Crystal & System & Method & Bader charge on Mn for defect charge state q = +4 [e] & Bader charge on Mn for defect charge state q = +3 [e] & Bader charge on Mn for defect charge state q = +2 [e] & Bader charge on Mn for defect charge state q = +1 [e] & Bader charge on Mn for defect charge state q = 0 [e] & Bader charge on Mn for defect charge state q = -1 [e] \\
\hline
hafnon (hafnium(IV) silicate) & manganese interstitial (Mn$_{\mathrm{i}}$) & r2SCAN & 1.93 & 1.74 & 1.44 & 1.06 & 0.74 & 0.26 \\